Computed values

Within rev-vdW-DF2, MeC(NMe)2 adsorbed on the Co/Si-terminated CoSi$_{2}$(110) surface (1.21 nm² cell, Me-amd: N,N'-dimethylacetamidinate) is found to have a work function (0.8 per nm²) of 3.92 eV, a mean Bader charge per adsorbate (0.8 per nm²) of -0.64 e, a work function (1.6 per nm²) of 3.16 eV, a mean Bader charge per adsorbate (1.6 per nm²) of -0.69 e, a work function (2.5 per nm²) of 2.68 eV and a mean Bader charge per adsorbate (2.5 per nm²) of -0.73 e.
a free-standing (101) slab of tetragonal (P42/nmc) HfO$_{2}$ with 3 cation layers (indexed on a 3.6 × 3.6 × 5.2 Å cell, with 4 H2O taken up on each face per 45 Å² cell) was studied in r2SCAN+rVV10 (remark: not checked against measurements; it may have no barrier to the lower form; sensitive to the arrangement of H; only metastable; the k-mesh can miss a band edge), where its ionisation energy (mean of both faces) equals 5.82 eV, its electron affinity (mean of both faces) equals 1.04 eV and its calculated band gap (counting any surface states) equals 4.78 eV.
Within scalar-relativistic CCSD(T), the Ni + Mo system (two neutral atoms in free space) (lowest electronic state found, classical scattering by the repulsive part of the potential, by centre-of-mass energy) (remark: not checked against measurements; less sure, as one determinant describes the pair poorly) is found to have a momentum-transfer cross section (at 100 eV) of 3.71 Å² and a momentum-transfer cross section (at 300 eV) of 2.38 Å².
Within RPBE//r2SCAN+rVV10, the reaction H* + H* → H2(g) (recombinative desorption) at the two atoms of one dimer (Si-H and Si-H) on otherwise clean Si(001)-2×1, with one C atom just under the site (2.36 nm² cell) (remark: not checked against measurements) is found to have a reaction energy (to the separated products) of 1.86 eV, a reaction energy (to the adsorbed products, before desorption) of 1.89 eV and a desorption energy of the gaseous product of -0.03 eV.
Within hybrid DFT (HSE06), an oxygen–lanthanum divacancy in hexagonal La$_{2}$O$_{3}$ in P$\bar{3}$m1, trigonal (charge -2, spin 1/2, on the O site with 4 La at a mean 2.39 Å, about Cs symmetry, nucleus: La with 7 O at 2.37 to 2.73 Å, 6.17 Å from the atom with the most spin) is found to have a net spin on the atom (in its Voronoi cell) of 0.017 electrons, a net p spin on the atom (in its PAW sphere) of 0.001 electrons, a net d spin on the atom (in its PAW sphere) of 0.003 electrons and a net f spin on the atom (in its PAW sphere) of 0.002 electrons.
An isolated [100] wire in vacuum, 0.49 nm in diameter, of tetragonal NbP in I4$_{1}$md, tetragonal (4 atoms per repeat, as Nb2P2) was studied in DFT (r2SCAN) (remark: not checked against measurements), where its excess energy over the bulk crystal (0 K) equals 1.785 eV/atom and its excess energy per nominal surface area (0 K) equals 2.20 J/m².
Within r2SCAN+rVV10, monoclinic (P21/c) Hf0.5Zr0.5O2 with Sc on 6.25% of the cation sites, compensating vacancies on 1.56% of the O sites and uncompensated vacancies on 3.12% of the O sites (stress-free, one quasi-random Hf15Zr15Sc2O61 cell) is found to have an effective coordination number of O of 3.4 and a mean bond length of O of 2.128 Å.
one Fe adatom on free-standing monolayer h-BN with a tetravacancy (one N and its three neighbours removed) with O substituted at all 6 rim sites (at the transition state for passing through) was studied in r2SCAN+rVV10, where its distance from the sheet's mid-plane equals 0.00 Å, its Bader charge of Fe equals 0.33 e, its Hirshfeld moment of Fe equals 3.60 μB, its net spin moment equals 4 μB, its shortest Fe-O distance equals 2.28 Å and its deformation energy of the sheet equals 0.06 eV.
Within DFT (r2SCAN), a Ga atom (bonded to 4 O; 2.54 Å from the defect) at interstitial H (charge -1; as a hydroxyl; nearest metals Zn at 2.4 Å, Ga at 2.5 Å, In at 2.6 Å, In at 2.7 Å and Zn at 3.0 Å) in non-crystalline InGaZnO$_{4}$ formed by cooling at 3 kelvin per picosecond (remark: not checked against measurements; a learned potential made the glass; it may ionize in a larger cell; metals trap two of the electrons, and in HSE06 such forms are almost never as stable as charge +1; includes a lasting rearrangement of the glass; without the cell's charged background, about 0.2 eV higher per unit of positive charge; with the core hole its sign may differ) is found to have an initial-state Ga 1s binding-energy shift (relative to its element's mean in the defect-free film) of 0.80 eV and an initial-state Ga 1s binding-energy shift (relative to the same atom without the defect) of 0.39 eV.
Within rev-vdW-DF2//r2SCAN+rVV10, the etch step *Al + *NH2 + HF(g) + HF(g) → *Al-F + HF(g) + NH3(g) (HF turning NH2 into NH3, with a second HF as the proton's relay) on AlN(0001) with 75% of the top-layer Al atoms terminated by NH$_{2}$ and 25% by NH$_{3}$ (1.00 nm² cell) (remark: not checked against measurements; a higher saddle may lie on the way; the polar slab has an unscreened field; the saddle covers only a later part of the step) is found to have an activation barrier (from the start of the path) of 1.81 eV and a transition-state energy (relative to the separated reactants) of 0.21 eV.
The reaction MoF6 → MoF5* + F* at a full inhibitor layer of bis(dimethylamino)dimethylsilane (bound by SiMe2(NMe2)2 + H* → SiC4H12N* + C2H7N; 2.1 per nm²) on a-SiO$_{2}$ with an OH site density of 4.1 sites/nm² (1.45 nm² cell) was studied in HSE06-D3(BJ)//r2SCAN+rVV10 (remark: not checked against measurements; a product has no bond to the surface, and might desorb; one patch of a glass that a learned potential made; the slab has a lower form), where its reaction energy (from the separated reactants to the adsorbed products) equals -0.81 eV.
Vanadium in an interstitial position in diamond cubic Si in Fd$\bar{3}$m, cubic (charge +1, spin 2, about D2d symmetry, nucleus: Si with 4 Si at 2.35 to 2.36 Å, 5.95 Å from the atom with the most spin, mean of 8 alike) was studied in r2SCAN on HSE06 geometries (remark: the ground state is unsure), where its net spin on the atom (in its Voronoi cell) equals 0.011 electrons.
Within r2SCAN+rVV10, a full inhibitor layer of (dimethylamino)trimethylsilane (bound by SiMe3(NMe2) → SiC5H14N* + ½ H2) on bare NiSi(010), in the setting Pnma, whose b is the shortest axis (1.13 nm² cell, 0.9 molecules per nm²) (remark: another form might fill its gaps; the full layer is bonded otherwise than a lone molecule; the slab has a lower form) is found to have a fraction of the surface covered by the molecules' van der Waals spheres of 0.38, a diameter of the widest opening of 7.2 Å and a mean height of the molecules' top atoms above the surface of 5.2 Å.
Within PBE0-D3(BJ)//ωB97X-D3(BJ), gaseous Mg(NMe2)⁺ (triplet, cation of: (dimethylamido)magnesium) (remark: a ground state's spin is unsure) is found to have an electronic energy of the singlet relative to the triplet of 0.24 eV.
Within HSE06//r2SCAN+rVV10, the removal of one surface atom as H2O(g) on originally adsorbate-free (101) facet of anatase TiO$_{2}$ after an uptake of 3.4 HCl per nm² (1.16 nm² cell) (remark: not checked against measurements; an upper bound) is found to have a removal energy (at the easiest site found, with any ligands taken from the surface) of 1.25 eV.
one Mn atom on suspended single-layer 1T-HfS$_{2}$ with a closest-spaced pair of V_S, one per face was studied in r2SCAN+rVV10 (remark: not checked against measurements), where its barrier to pass through the sheet from where it lands equals 1.77 eV.
Within HSE06 on r2SCAN geometries, an O atom (bonded to 4 In; 2.99 Å from the defect) at interstitial H (charge -1; as H on metal; nearest metals In at 1.8 Å, In at 2.1 Å, In at 2.8 Å, In at 2.8 Å and In at 2.8 Å) in amorphous 10:1:1 indium-gallium-zinc oxide (remark: such values missed their lab check; a learned potential made the glass; usually not the lowest form at this charge) is found to have a quadrupole coupling C_Q of ¹⁷O of -2.25 MHz.
Within HSE06 on r2SCAN geometries, an O atom (bonded to 1 Ga and 3 Zn; 3.79 Å from the defect) at interstitial H (charge -1; as H on metal; nearest metals Ga at 1.6 Å, Zn at 1.8 Å, Zn at 2.8 Å, Ga at 2.9 Å and Ga at 2.9 Å) in amorphous Ga-Zn-O with Ga:Zn = 1:2 (remark: such values missed their lab check; a learned potential made the glass; usually not the lowest form at this charge) is found to have a quadrupole coupling C_Q of ¹⁷O of -2.40 MHz.
scission of surface-bound CHCCC into surface-bound CHC and C2 on Mo(321) was studied in r2SCAN+rVV10//rev-vdW-DF2 (remark: the same calculation in rev-vdW-DF2 missed its lab check), where its activation barrier from the adsorbed reactant equals 0.38 eV.
Within DFT (r2SCAN), an O atom (bonded to 3 Zn; 3.12 Å from the defect) at an O vacancy holding one H (charge +1; as H on metal; the missing O was bonded to 2 Ga and 2 Zn; nearest metals Ga at 1.9 Å, Zn at 2.1 Å, Zn at 2.5 Å, Ga at 3.0 Å and Zn at 3.1 Å) in amorphous 1:3:6 indium-gallium-zinc oxide (remark: such values missed their lab check; a learned potential made the glass) is found to have a quadrupole coupling C_Q of ¹⁷O of 4.70 MHz and a field-gradient asymmetry η of 0.15.
F in an interstitial site at an edge ⟨a⟩ dislocation on the basal plane of hexagonal Co in P6$_{3}$/mmc, hexagonal (Burgers vector 1/3⟨11-20⟩, line along ⟨1-100⟩, glide plane (0001), one defect per 8.7 Å of line) was studied in RPBE, where its distance from F to its nearest atom (in the bulk) equals 1.93 Å, its Löwdin charge of F (in the bulk) equals -0.57 e and its Hirshfeld moment of F (in the bulk) equals 0.11 μB.
Within LAK + Boltzmann transport with a constant mean free path, tetragonal In$_{5}$CoY in P4/mmm, tetragonal (r2SCAN structure) (remark: not checked against measurements) is found to have a transverse orbital magnetoresistance Δρ/ρ (averaged over three axes, with field times mean free path at 100 T nm) of 1.6 %, a transverse orbital magnetoresistance Δρ/ρ (averaged over three axes, with field times mean free path at 1000 T nm) of 40 %, a longitudinal orbital magnetoresistance Δρ/ρ (averaged over three axes, with field times mean free path at 100 T nm) of 0.49 % and a longitudinal orbital magnetoresistance Δρ/ρ (averaged over three axes, with field times mean free path at 1000 T nm) of 10 %.
Within PBE0-D3(BJ)/SMD//B3LYP-D4, acid attack by aqueous H$_{3}$O⁺ on the silicon nitride model cluster Si(NH$_{2}$)$_{3}$-NHSi(NH$_{2}$)$_{3}$ with hydrolysis of its Si–N bond (3 further explicit waters, etchant at 1 mol/L, associative path) (remark: this method missed its lab check; probably overstates the barrier, as another protonated group would leave first; another path, with a much lower barrier, may be taken instead; ωB97M-V's Si-N barriers are far below those from measured etch rates) is found to have a Gibbs energy barrier at 25 °C (largest rise from the reactants or any minimum reached first) of 56.5 kJ/mol and a log10 of the Eyring rate per bond in s⁻¹ (25 °C, 1 mol/L of etchant) of 2.9.
the gas-phase reaction SnMe3 → SnMe2 + Me was studied in PBE0-D3(BJ), where its Sn-C distance to the leaving ligand in the reactant equals 2.165 Å, its total Wiberg-Mayer bond order to the leaving ligand equals 0.91, its relaxed force constant of the bond that breaks equals 193 N/m, its Bader charge on the leaving ligand in the reactant equals -0.38 e and its electronic dissociation energy to unrelaxed fragments equals 231 kJ/mol.